In$_2$SbBr [P$\bar{6}$m2]
functional: LDA
DOS within ~0.2 eV of E$_F$: 0.298 states/eV per atom

CaHgBiF [P4/nmm]
functional: r2SCAN
DOS within ~0.2 eV of E$_F$: 0.136 states/eV per atom

ThDy [Pm$\bar{3}$m]
functional: r2SCAN
remark: not the ground state
DOS within ~0.2 eV of E$_F$: 3.882 states/eV per atom
average Fermi velocity: 1.573 10⁵ m/s
spin polarisation in the vicinity of the Fermi level: -66.92 %
largest on-site spin moment: 4.573 μB

ZrPbH$_3$ [Cmcm]
functional: PBE
DOS within ~0.2 eV of E$_F$: 0.203 states/eV per atom

YGa$_3$Te$_4$ [I422]
functional: r2SCAN
DOS within ~0.2 eV of E$_F$: 0.329 states/eV per atom

TaMoS$_3$Se [P3m1], -1% equibiaxial strain in (0001)
functional: rev-vdW-DF2
DOS within ~0.2 eV of E$_F$: 0.440 states/eV per atom

TaWS$_4$ [P$\bar{6}$m2], (0001) plane strained biaxially by +3%, remaining dimensions unchanged
functional: LDA
DOS within ~0.2 eV of E$_F$: 0.434 states/eV per atom

LaB$_6$ [Pm$\bar{3}$m]
functional: r2SCAN
DOS within ~0.2 eV of E$_F$: 0.123 states/eV per atom
G$_H$: 137.9 GPa
Hill-averaged Young's modulus: 329.7 GPa
elastic stiffness c11: 493.4 GPa
elastic stiffness c12: 23.74 GPa
elastic stiffness c44: 95.17 GPa
measured: Young's modulus 400 GPa, C11 453 GPa, C12 18.2 GPa (single crystal, 300 K, sound velocity), C44 90.1 GPa (single crystal, 300 K, sound velocity)

Nb$_4$Te$_3$ [R$\bar{3}$m]
functional: r2SCAN+rVV10
DOS within ~0.2 eV of E$_F$: 0.924 states/eV per atom

Ba$_{2}$O$_{6}$ReTi [Fm$\bar{3}$m], on the lattice of Sr2TiReO6
functional: PBEsol
DOS within ~0.2 eV of E$_F$: 0.406 states/eV per atom

MgAg2In [Fm-3m], -1.5% uniaxial strain along [111]
functional: LDA
remark: doubtful: the k-mesh, or the interpolation on it, may be too coarse
DOS within ~0.2 eV of E$_F$: 0.216 states/eV per atom
average Fermi velocity: 13.82 10⁵ m/s

CoNi$_3$ [I4/mmm], uniaxially strained by +3% along [001]
functional: LDA
DOS within ~0.2 eV of E$_F$: 1.287 states/eV per atom
average Fermi velocity: 2.568 10⁵ m/s
spin polarisation in the vicinity of the Fermi level: -72.19 %
largest on-site spin moment: 1.642 μB
measured: unstrained CoNi3 (Fm-3m): ordered moment 1.9 μB (for Co, neutron diffraction)